Computed values

Q: What does HSE give for ordered GaAs0.875P0.125 (space group F-43m)?
A: The computed bandgap is 1.4 eV.